r2SCAN+rVV10 run on perovskite modification of LaLuO3, Pnma phase, (110) film biaxially strained by +2% (remark: not checked against measurements) finished: average La bond length = 2.487 Å, shortest La bond length = 2.370 Å, CN_eff(La) = 5.7, max. La displacement from ideal site = 0.31 Å, average Lu bond length = 2.199 Å, shortest Lu bond length = 2.175 Å